{"formula": "orthorhombic Nb₄Pt", "sg": "Fmmm, #69", "xc": "AM05", "average DOS within approximately ±0.2 eV of the Fermi level [states/eV per atom]": 1.068}
{"formula": "hcp Al", "sg": "P63/mmc", "case": "-0.8% uniaxial strain along [0001]", "xc": "MS2", "average DOS within approximately ±0.2 eV of the Fermi level [states/eV per atom]": 0.406, "mean magnitude of the group velocity on the Fermi surface [10⁵ m/s]": 15.27, "strain energy [meV atom⁻¹]": 0.305, "uniaxial normal stress (compression negative) [GPa]": -1.040}
{"formula": "trigonal TaMo₄CN₄", "sg": "P3m1, #156", "xc": "DFT-HSE06", "average DOS within approximately ±0.2 eV of the Fermi level [states/eV per atom]": 0.330}
{"formula": "La5C", "sg": "R-3m", "xc": "DFT (LDA)", "average DOS within approximately ±0.2 eV of the Fermi level [states/eV per atom]": 1.101}
{"formula": "tetragonal yttrium dicarbide", "case": "biaxially strained by +2% in the (001) plane", "xc": "SOGGA", "average DOS within approximately ±0.2 eV of the Fermi level [states/eV per atom]": 0.253, "mean magnitude of the group velocity on the Fermi surface [10⁵ m/s]": 9.432, "strain energy [meV atom⁻¹]": 8.640, "mean in-plane stress (negative in compression) [GPa]": 5.087}
{"formula": "tetragonal WRuAl₂", "sg": "P4/mmm, #123", "xc": "HISS", "average DOS within approximately ±0.2 eV of the Fermi level [states/eV per atom]": 0.500, "mean magnitude of the group velocity on the Fermi surface [10⁵ m/s]": 6.331}
{"formula": "AlB2-type TaB2", "sg": "P6/mmm", "case": "+1.2% biaxial strain in the (10-10) plane", "xc": "DFT-HSE06", "average DOS within approximately ±0.2 eV of the Fermi level [states/eV per atom]": 0.290, "mean magnitude of the group velocity on the Fermi surface [10⁵ m/s]": 10.10, "strain energy [meV atom⁻¹]": 5.527, "mean in-plane stress (negative in compression) [GPa]": 7.989}
{"formula": "orthorhombic AuSnSb₂", "sg": "Cmmm, #65", "xc": "rev-vdW-DF2", "average DOS within approximately ±0.2 eV of the Fermi level [states/eV per atom]": 0.498, "mean magnitude of the group velocity on the Fermi surface [10⁵ m/s]": 9.001}
{"formula": "orthorhombic LuNbGe₄", "sg": "Amm2, #38", "case": "lattice fixed to that of LuHfGe₄", "xc": "r²SCAN+SOC", "average DOS within approximately ±0.2 eV of the Fermi level [states/eV per atom]": 0.251}
{"formula": "hexagonal Sc₂AsSe", "sg": "P6₃/mmc, #194", "case": "lattice fixed to that of Sc₂AsTe", "xc": "DFT-HSE06", "average DOS within approximately ±0.2 eV of the Fermi level [states/eV per atom]": 0.470}
{"formula": "rhombohedral FeZn₅", "sg": "R32, #155", "xc": "DFT (LDA)", "remark": "not the ground state", "average DOS within approximately ±0.2 eV of the Fermi level [states/eV per atom]": 0.753, "spin polarization near EF [%]": -56.56, "maximum local spin moment [μB]": 1.333}
{"formula": "rhombohedral GaAlNAs", "sg": "R3m, #160", "case": "sheared by +3.6% between the [0001] and [112̄0] axes", "xc": "AM05", "average DOS within approximately ±0.2 eV of the Fermi level [states/eV per atom]": 0.159, "mean magnitude of the group velocity on the Fermi surface [10⁵ m/s]": 5.174}